Computed values

Co6ZrHf5 in Immm; DFT (r2SCAN); magnetisation 0.35 T; spin polarisation at Fermi level 58 %
Ga3Pd2NiHf3 in P-6; DFT (r2SCAN); nearest neighbours (Pd–Ga) 2.57 Å; nearest neighbours (Ni–Ga) 2.59 Å; nearest neighbours (Hf–Ni) 2.63 Å
Mn2Gd2O5S2 in I4/mmm; DFT (r2SCAN); nearest neighbours (Mn–O) 1.72 Å; nearest neighbours (Gd–O) 2.38 Å; nearest neighbours (Mn–S) 2.71 Å
CeLi2KBr6 in R3; r²SCAN+U; mean Bader basin volume (K) 21.9 Å³; mean Bader basin volume (Li) 4.2 Å³; mean Bader basin volume (Ce) 21.7 Å³; mean Bader basin volume (Br) 41.7 Å³